Computed values

We ran HSE06 on r2SCAN geometries on interstitial beryllium at the 30° Shockley partial with an gallium core in cubic gallium monoarsenide (GaAs) (space group F-43m) (Burgers vector 1/6⟨112⟩, line along ⟨110⟩, glide plane (111), core structure: glide set, with its core atoms paired along the line, one defect per 16.0 Å of line) (remark: not checked against measurements; includes the potential of a charged line, which depends on the cell) and found that its transition level above the bulk valence band (+2/0, at the core) is 0.75 eV.
When gaseous FeBr2(CO)2 (name: dibromodicarbonyliron) is calculated with CCSD(T)//ωB97X-D3(BJ) (remark: not checked against measurements; spin-contaminated), the vertical electron affinity is 1.86 eV, the adiabatic electron affinity is 2.69 eV and the anion vertical detachment energy is 3.11 eV.
When the reaction 1/3 [CuI]3(g) + 1/4 SiH4(g) → Cu(s) + 1/4 SiI4(g) + 1/2 H2(g) is calculated with rev-vdW-DF2 (remark: this method missed its lab check, putting depositions too far uphill), the electronic reaction energy is -0.56 eV, the reaction free energy with each gas at 1 bar (200 °C) is -0.55 eV, the reaction free energy with each gas at 1 bar (300 °C) is -0.55 eV and the reaction free energy with each gas at 1 bar (400 °C) is -0.55 eV.
When Cl atom adsorbed on Ru–Si-terminated CsCl-structured RuSi(110) bearing 14.4 F/nm² (A = 0.97 nm²) is calculated with rev-vdW-DF2 (remark: this method missed its lab check on clean surfaces; the surface itself rearranges; the layer rearranges into a lower form than its reference; an adsorbed state may be short-lived; the layer has a lower arrangement that the search missed; the search may have missed a lower arrangement of the layer; may include a further rebuilding of the surface; the layer is metastable), the adsorption energy (negative if bound) is -2.15 eV.
When the etch step (*Ge)2(*GeH)GeH + H(g) → (*Ge)(*GeH)GeH2 + *Ge• (H• breaking the Ge-Ge back bond) on (2×1)-reconstructed Ge(100) carrying one H on every dimer atom (cell area 1.28 nm²) is calculated with r2SCAN+rVV10 (remark: this method missed its lab check on barriers; no saddle was found; semilocal DFT tends to lower or remove radicals' barriers), the activation barrier (from the start of the path) is 0.00 eV.
When the transition state of the gas-phase oxidative addition RhCl(PF3) + HF → RhHClF(PF3) (triplet path) is calculated with ωB97X-D3(BJ), the magnitude of the imaginary frequency is 990 cm-1, the total Hirshfeld charge on the first reactant's atoms is 0.22 e and the net spin population on the first reactant's atoms is 1.88.
When an O atom (bonded to 2 In and 1 Ga; 3.31 Å from the defect) at an O vacancy holding two H (charge +2; as one H on metal and a hydroxyl; the missing O was bonded to 3 Ga; nearest metals Ga at 2.0 Å, Ga at 2.1 Å, Ga at 2.3 Å, Ga at 2.8 Å and Ga at 3.1 Å) in amorphous In-Ga oxide (In:Ga = 1:2) is calculated with HSE06 on r2SCAN geometries (remark: such values missed their lab check; a learned potential made the glass), the quadrupole coupling C_Q of ¹⁷O is 6.85 MHz.
We ran DFT-r2SCAN on an O atom (bonded to 3 Ga; 3.97 Å from the defect) at an O vacancy with one H 2.6 Å away (charge -1; as H on metal; the missing O was bonded to 4 Zn; the metals nearest to the vacant site are Zn at 1.5 Å, Zn at 1.6 Å, Zn at 1.8 Å, Zn at 2.1 Å and Zn at 3.5 Å) in Ga-Zn-O in the amorphous phase (Ga:Zn at. ratio 1:2) (remark: not checked against measurements; a learned potential made the glass; metals trap two of the electrons, and in HSE06 such forms are almost never as stable as charge +1; without the cell's charged background, about 0.2 eV higher per unit of positive charge; with the core hole its sign may differ) and found that its initial-state O 1s binding-energy shift (relative to its element's mean in the defect-free film) is 0.40 eV and its initial-state O 1s binding-energy shift (relative to the same atom without the defect) is -0.01 eV.
When one additional F atom incorporated in an amorphous Ta50Si20N30 matrix (single cell, lowest-energy site, Ta neighbors at 2.14, 2.17 and 2.20 Å) is calculated with DFT-r2SCAN (remark: a most stable site has a host atom moved to another place, and a lower one may have been missed; a learned potential made the glass), the Bader charge of F is -0.81 e, the rough partial volume of F is 7.7 Å³ and the largest displacement of a host atom (one of N) is 2.29 Å.
We ran DFT-r2SCAN on Ru at the coincidence interface of Rh(111) with bcc Ta(110) (one solute atom per 0.75 nm², matched at 6:5 surface cells, rotated by 19.5°, Ta strained by -0.4% and -2.4%) (remark: not checked against measurements; an idealized interface, with no sites tried inside the Ta; the host has moments that may be an artifact; the conductor would break within itself first) and found that its free-surface segregation energy from a substitutional site in bulk Rh (negative if bound) (solute on the Rh fracture surface) is -0.11 eV.
When the gas-phase DEA pathway of LaCl3(CO) with LaCl3⁻ as the ionic fragment and CO as the neutral fragment is calculated with B2GP-PLYP-D3(BJ)//ωB97X-D3(BJ) (remark: not checked against measurements), the thermochemical threshold energy at 0 K is -0.93 eV.
When the surface reaction CHCC_ads → CCC_ads + H_ads on RuAl(110), Al/Ru termination is calculated with RPBE//rev-vdW-DF2, the activation barrier from the adsorbed reactant is 0.98 eV.